First-principles data

| compound | symmetry | experiment | method | remark | formation enthalpy [eV/atom] |
|---|---|---|---|---|---|
| Zr2GeSi2 | C2/c | - | r2SCAN | - | -0.60 |
| B1 AlP | - | AlP (F-43m): formation enthalpy = -39.3 kcal/mol (298 K) | LDA | - | -0.39 |
| Ga7As6Sb | I-4m2 | - | r2SCAN | - | -0.41 |
| LiSr2NS | P4/mmm | - | LDA | - | -1.50 |
| Nb2Ga | P-62m | - | r2SCAN | - | -0.27 |
| CaAgGaAl2 | I4mm | - | PBEsol | - | -0.38 |
| Rb2PbCd2Se4 | C2/m | - | rVV10 | doubtful: it includes the strain energy of another functional's geometry | -0.81 |
| Ti2Sn | I4/mmm | - | PET-OMat-S (machine-learned potential) | - | -0.32 |
| Ga3AlN3As | Pm | - | HSE06 | - | -0.42 |
| MgPb4Se4S | Immm | - | PBEsol | - | -0.66 |
| V5Ge | Cmmm | - | LDA | - | -0.20 |
| Rh2Sn3Pb | Fmm2 | - | HSE06 | - | -0.42 |
| Ba6In2ON | Fm-3m | - | LDA | doubtful: it includes the strain energy of another functional's geometry | -0.95 |
| CsVTe3 | C222_1 | - | TM | - | -0.63 |
| Li2BaCaSb2 | P-3m1 | - | AM05 | - | -0.94 |
| Mg3Au2Ag | P4/mmm | - | r2SCAN | - | -0.48 |